[transition-state theory on optB88-vdW//r2SCAN+rVV10] OH-terminated amorphous HfO₂ (6.7 OH nm⁻²), reaction O-H* + Hf(MeCp)2Me(OMe) → O-Hf(MeCp)2Me* + MeOH (Hf(MeCp)2Me(OMe) = methoxo(methyl)bis(methylcyclopentadienyl)hafnium) at a full inhibitor layer of ethanol (bound by EtOH + OH* → C2H5O* + H2O; 5.9 per nm²), less one molecule per cell,, 1.19 nm² cell, gas at 10 Pa (remark: not checked against measurements; a spectator ligand has slipped on or left its metal; one patch of a glass that a learned potential made; with estimated vibrations): log k (base 10, k in s⁻¹) for the surface reaction from the adsorbed state at 250 °C = -16.5
[transition-state theory on optB88-vdW//r2SCAN+rVV10] clean W(110), HfCl4 adsorbed on a full inhibitor layer of (dimethylamino)dimethyl(3,3,3-trifluoropropyl)silane (bound by SiMe2(C2H4CF3)(NMe2) → SiC6H13NF3* + CH3*; 1.3 per nm²), less one molecule per cell,, 1.48 nm² cell, gas at 10 Pa (remark: not checked against measurements; with estimated vibrations): log10 of the equilibrium fractional coverage by the intact molecule at 250 °C, ignoring reactions = 0.0
[optB88-vdW//r2SCAN+rVV10] clean TiN(100) surface, reaction [C2H3O2]* + Mo(CO)6 → [C2H3O2]Mo(CO)5* + CO at a full inhibitor layer of acetic acid (bound by AcOH → C2H3O2* + ½ H2; 5.6 per nm²), 1.78 nm² cell (remark: not checked against measurements; other bonds change too): apparent activation energy relative to the separated reactants = 1.72 eV, surface reaction barrier starting from the adsorbed state = 2.34 eV, ΔE_rxn (separated reactants → adsorbed products) = 1.03 eV, overall energy change of reaction from isolated reactants to isolated products = 1.06 eV
[transition-state theory on r2SCAN+rVV10] bare Ru(0001), reaction Ru(acac)2(CO)2 → Ru(acac)(CO)2* + acac* (Ru(acac)2(CO)2 = bis(acetylacetonato)dicarbonylruthenium) at a full inhibitor layer of acetic acid (bound by AcOH → C2H3O2* + ½ H2; 7.6 per nm²), less one molecule per cell,, 1.57 nm² cell, gas at 10 Pa (remark: not checked against measurements; a surface atom is drawn up, over an unknown barrier; from a constrained structure, not a true saddle; its electronic state is in doubt; with estimated vibrations): log10(ν / s⁻¹) of the reaction out of the adsorbed state at 250 °C = 11.4, log k (base 10, k in s⁻¹) for the surface reaction from the adsorbed state at 250 °C = -44.4
[rev-vdW-DF2//r2SCAN+rVV10] clean Cu(111), reaction AlH3(NMe3) → AlH3* + NMe3* (AlH3(NMe3) = trihydrido(trimethylamine)aluminium) at a full inhibitor layer of butanethiol (bound by BuSH → C4H9S* + ½ H2; 6.1 per nm²), less one molecule per cell,, 1.48 nm² cell (remark: not checked against measurements; a higher saddle may lie on the way; the top may be a constrained point on the way into the layer): apparent activation energy relative to the separated reactants = 0.01 eV, ETS(inhibited) − ETS(uninhibited), each at its best site = 0.78 eV
[transition-state theory on optB88-vdW//r2SCAN+rVV10] OH-terminated amorphous SiO₂ (4.1 OH nm⁻²), reaction C6H15Si* + H2O → C6H16OSi + H* at a full inhibitor layer of butyl(dimethylamino)dimethylsilane (bound by SiMe2(nBu)(NMe2) + H* → SiC6H15* + C2H7N; 2.1 per nm²), 1.45 nm² cell, gas at 10 Pa (remark: r2SCAN+rVV10 missed its lab check on layers' densities and losses; one patch of a glass that a learned potential made; the slab has a lower form): Arrhenius activation energy for product desorption into the gas phase at 250 °C = 1.28 eV, log10 of the desorption rate constant of the gaseous product in s⁻¹ at 250 °C = 6.6